First-principles data

H2O* dissociation to OH* and H* on Ir(111) with 1.9 preadsorbed methylcyclopentadienyl groups per nm², 1.61 nm² cell / rev-vdW-DF2 / oxygen-hydrogen distance in the activated complex (bond being broken) 1.43 Å / magnitude of the imaginary frequency at the transition state in the rigid-slab approximation 1006 cm-1 / q_ads(TS), net Bader charge -0.24 e / E_ZPE(TS) − E_ZPE(IS) -0.14 eV
dissociation of adsorbed OH into adsorbed H and O on Rh(211) with 7.5 preadsorbed C atoms per nm², 1.07 nm² cell / rev-vdW-DF2 (remark: the surface itself rearranges; the search may have missed a lower arrangement of the layer; may include a further rebuilding of the surface) / oxygen-hydrogen distance in the activated complex (bond being broken) 1.53 Å / magnitude of the imaginary frequency at the transition state in the rigid-slab approximation 937 cm-1 / q_ads(TS), net Bader charge -0.60 e / E_ZPE(TS) − E_ZPE(IS) -0.17 eV